DFT results

We ran DFT (r2SCAN) on BeNi on top of alumina (remark: a learned potential made the glass) and found that its vacuum work function of the electrode cleaved from the insulator is 4.277 eV and its work of separation W$_{sep}$ without relaxation is 2.209 J m⁻².